DFT results

[SevenNet-l3i5 (machine-learned potential)] YAl2Ga2N5 (R3m): V/N = 12.5 Å³/atom
[SevenNet-l3i5 (machine-learned potential)] rhombohedral SrBaI₂Cl₂ (#160): formation energy = -2.14 eV per atom
[GGA-PBEsol] rhombohedral CuSr₂O₂I (#166) (remark: doubtful: two programs disagree under PBEsol): electron band mass = 0.55 mₑ
[HSE] cubic IrNbTaTi (#216): V/N = 16.0 Å³/atom